Simulation summary

Crystal	Case	Theory	Remark	Result
Re_4 cluster on low-cristobalite SiO₂(101) with 4.9 single silanol groups per square nanometre	lowest heaped or upright form	r²SCAN+rVV10	may include a change of the surface itself	minimum intra-cluster Re-Re bond length 2.26 angstrom; nearest-neighbor distance to a surface H atom 2.32 angstrom; net atomic charge summed over the cluster, Bader method 0.25 e; net spin magnetization of the cluster by Hirshfeld partitioning 1.9 μB; binding energy of the cluster to the surface, relative to the free cluster in the same frozen geometry (positive if bound) 2.36 eV
Re_5/ML-MoS₂ (ML = monolayer)	lowest heaped or upright form	r²SCAN+rVV10	-	minimum intra-cluster Re-Re bond length 2.24 angstrom; nearest-neighbor distance to a surface S atom 2.25 angstrom; net atomic charge summed over the cluster, Bader method 1.51 e; net spin magnetization of the cluster by Hirshfeld partitioning 0.5 μB; binding energy of the cluster to the surface, relative to the free cluster in the same frozen geometry (positive if bound) 7.15 eV
Ta(110)-supported Re6 cluster	lowest heaped or upright form	r²SCAN+rVV10	-	minimum intra-cluster Re-Re bond length 2.38 angstrom; nearest-neighbor distance to a surface Ta atom 2.44 angstrom; net atomic charge summed over the cluster, Bader method -3.12 e; net spin magnetization of the cluster by Hirshfeld partitioning 0.0 μB; binding energy of the cluster to the surface, relative to the free cluster in the same frozen geometry (positive if bound) 24.65 eV
a 5-atom Re cluster on bare ZrN(100)	lowest heaped or upright form	r²SCAN+rVV10	-	minimum intra-cluster Re-Re bond length 2.47 angstrom; nearest-neighbor distance to a surface N atom 2.05 angstrom; net atomic charge summed over the cluster, Bader method -1.20 e; net spin magnetization of the cluster by Hirshfeld partitioning 0.0 μB; binding energy of the cluster to the surface, relative to the free cluster in the same frozen geometry (positive if bound) 14.45 eV
3-atom Re cluster on the bare MgO(100) surface	lowest heaped or upright form	r²SCAN+rVV10	-	minimum intra-cluster Re-Re bond length 2.27 angstrom; nearest-neighbor distance to a surface O atom 2.06 angstrom; net atomic charge summed over the cluster, Bader method -0.30 e; net spin magnetization of the cluster by Hirshfeld partitioning 0.7 μB; binding energy of the cluster to the surface, relative to the free cluster in the same frozen geometry (positive if bound) 3.73 eV